DFT results

Task: estimate the hybrid DFT (HSE06) result for Ta_Si in 4H-SiC (4H polytype, charge -1, spin 1, on the quasi-cubic site of Si, about C3v symmetry, nucleus: Si with 4 C at 1.88 to 1.90 Å, 4.54 Å from the atom with the most spin, mean of 3 alike).
Answer: site spin magnetisation (Voronoi-cell integration) 0.002 electrons and spin-up minus spin-down s occupation in the atom's PAW sphere 0.001 electrons

Q: What does r2SCAN on HSE06 geometries give for Ti_Hf–Zr_Hf in ferroelectric orthorhombic HfO2 (charge +1, spin 1/2, about C1 symmetry, nucleus: Hf with 7 O at 2.09 to 2.23 Å, 2.14 Å from the atom with the most spin) (remark: a lower, rearranged state exists; the electron may be partly the host's own)?
A: The site spin magnetisation (Voronoi-cell integration) is -0.009 electrons.